Formula & System & Functional & Remark & Binding energy offset of the titanium 2p3/2 photoemission peak from the substrate's own peak [eV] \\
\hline
bare C54-TiSi2(001) & surface Ti atom (bonded to H and 8 Si, and to C of the adsorbate; level with the adsorbate-free surface's top heavy atom; one of 2 alike) beside intact adsorbed GaEt3, coverage 0.64 per nm² & RPBE ΔSCF on r²SCAN+rVV10 geometries & its lab check passed, but had no case like this; the thin slab distorts; the surface is metastable, as it has a lower form; at best metastable, as a reacted form is lower & 0.44 \\
clean TiN(100) & surface Ti atom (bonded to H and 5 N; 0.1 Å below the adsorbate-free surface's top heavy atom; one of 2 alike) beside intact adsorbed SiH3(NiPr2), adsorbed at an areal density of 0.86/nm² & RPBE ΔSCF on r²SCAN+rVV10 geometries & its lab check passed, but had no case like this & 0.03 \\